Computed values

[RPBE] Σ7(321)[-111] symmetric tilt GB of CsCl-type NiAl with Co replacing Al, number of solute atoms per unit GB area = 1.09 nm⁻² (remark: not checked against measurements): segregation energy from the same sort of site in bulk NiAl (negative if bound) at the most stable site = -0.30 eV